Calculated properties

formula & symmetry & lab value & method & remark & result \\
\hline
intermetallic EuBi3 & P4/mmm & - & SevenNet-l3i5 (machine-learned potential) & - & shear modulus (Hill average) 4.58 GPa; Young's modulus (Hill average) 13.29 GPa; highest zone-centre vibration of the computed cell 63.67 cm⁻¹; Poisson's ratio (Hill average) 0.452; longitudinal speed of sound in a polycrystal 2.256 km/s; transverse speed of sound in a polycrystal 0.671 km/s \\
CrMnPGe & P3m1 & - & PET-OMat-S (machine-learned potential) & not the ground state & shear modulus (Hill average) 81.04 GPa; Young's modulus (Hill average) 196.4 GPa; elastic constant C11 172.8 GPa; elastic constant C12 71.09 GPa; elastic constant C13 84.96 GPa; elastic constant C33 199.3 GPa \\
In8P5As2Sb & R3m & - & PET-OMat-S (machine-learned potential) & - & shear modulus (Hill average) 25.27 GPa; Young's modulus (Hill average) 65.06 GPa; elastic constant C11 89.86 GPa; elastic constant C12 32.86 GPa; elastic constant C13 28.60 GPa; elastic constant C33 98.94 GPa \\
silicon-I & - & shear modulus 64.1 GPa, Young's modulus 162 GPa, C11 166 GPa (diamond, single crystal, pure), C12 63.9 GPa (diamond, 300 K), C44 80 GPa (cubic, single crystal, 298 K, adiabatic) & r2SCAN meta-GGA & - & shear modulus (Hill average) 68.77 GPa; Young's modulus (Hill average) 167.2 GPa; elastic constant C11 168.7 GPa; elastic constant C12 62.52 GPa; elastic constant C44 81.79 GPa \\